Simulation summary

monoclinic MoIr3Pt2 (C2/m) | LDA | density of electronic states g(E) within roughly 0.2 eV on either side of the Fermi level 0.877 states/eV per atom
orthorhombic Mg3RuPd2InGe2 (Amm2) | r²SCAN | density of electronic states g(E) within roughly 0.2 eV on either side of the Fermi level 0.400 states/eV per atom | Voigt–Reuss–Hill shear modulus 38.71 GPa | polycrystalline Young's modulus (Hill) 103.5 GPa | Poisson's ratio (Hill) 0.336 | polycrystalline longitudinal sound velocity 4.705 km s⁻¹ | polycrystalline transverse sound velocity 2.337 km s⁻¹
bcc vanadium, +2.25% uniaxial strain parallel to [111] | HSE06 | density of electronic states g(E) within roughly 0.2 eV on either side of the Fermi level 1.307 states/eV per atom | mean magnitude of the group velocity on the Fermi surface 5.210 10⁵ m/s | energy relative to the unstrained structure -1.396 meV/atom | uniaxial tensile stress (negative in compression) -0.218 GPa
monoclinic ZrSeTe (C2/m) | r2SCAN+rVV10 | density of electronic states g(E) within roughly 0.2 eV on either side of the Fermi level 0.113 states/eV per atom | Voigt–Reuss–Hill shear modulus 21.15 GPa | polycrystalline Young's modulus (Hill) 50.73 GPa | Poisson's ratio (Hill) 0.199 | polycrystalline longitudinal sound velocity 3.130 km s⁻¹ | polycrystalline transverse sound velocity 1.918 km s⁻¹
rhombohedral Ti2GaC (R3m), -1% uniaxial strain parallel to [1-100] | HISS+SOC | density of electronic states g(E) within roughly 0.2 eV on either side of the Fermi level 0.215 states/eV per atom | mean magnitude of the group velocity on the Fermi surface 6.226 10⁵ m/s
tetragonal Nd2Ni4AlSi3 (P-4m2) | r²SCAN | density of electronic states g(E) within roughly 0.2 eV on either side of the Fermi level 0.667 states/eV per atom | spin polarization ratio near the Fermi energy 11.18 % | largest atomic spin magnetic moment 2.764 Bohr magnetons
Pd3S (Cmcm), -3% uniaxial strain along [100] | HISS | density of electronic states g(E) within roughly 0.2 eV on either side of the Fermi level 0.165 states/eV per atom
orthorhombic Hf3NbRu3Co (Amm2), in the unit cell of Ti3NbRu3Co | BEEF-vdW | density of electronic states g(E) within roughly 0.2 eV on either side of the Fermi level 0.728 states/eV per atom
monoclinic ordered AlGaSe1.5Te1.5 (P2/m) | MS-B86bl | density of electronic states g(E) within roughly 0.2 eV on either side of the Fermi level 0.264 states/eV per atom
hexagonal ZrAgGa (P6_3/mmc), in the unit cell of ZrCuGa | optB88-vdW | density of electronic states g(E) within roughly 0.2 eV on either side of the Fermi level 0.775 states/eV per atom
LaPd3B (Pm-3m) | EV93 | density of electronic states g(E) within roughly 0.2 eV on either side of the Fermi level 0.862 states/eV per atom
monoclinic Zr2MoGe2Si4 (C2), external pressure of 6 GPa | PBEsol | density of electronic states g(E) within roughly 0.2 eV on either side of the Fermi level 0.256 states/eV per atom
tetragonal Pd5Cu3 (P4/mmm), shear strain of +2.25% between the [100] and [001] directions | r2SCAN+SOC | density of electronic states g(E) within roughly 0.2 eV on either side of the Fermi level 0.917 states/eV per atom
hexagonal DyCuPb (P6_3mc) | WC (remark: doubtful: the run may have ended in a false, metastable or unconverged electronic or spin state) | density of electronic states g(E) within roughly 0.2 eV on either side of the Fermi level 0.190 states/eV per atom | spin polarization ratio near the Fermi energy 26.97 % | largest atomic spin magnetic moment 5.085 Bohr magnetons
monoclinic ordered W0.6Mo0.4N (Cm), ε_biax = -1% in the (001) plane | PBEsol | density of electronic states g(E) within roughly 0.2 eV on either side of the Fermi level 0.511 states/eV per atom | energy relative to the unstrained structure 4.455 meV/atom | mean in-plane stress σ∥ (positive = tensile) -6.889 GPa
tetragonal ScSe4 (P4/mcc) | r²SCAN | density of electronic states g(E) within roughly 0.2 eV on either side of the Fermi level 0.316 states/eV per atom | Voigt–Reuss–Hill shear modulus 27.70 GPa | polycrystalline Young's modulus (Hill) 67.95 GPa | C11 98.64 GPa | C12 29.41 GPa | C13 11.90 GPa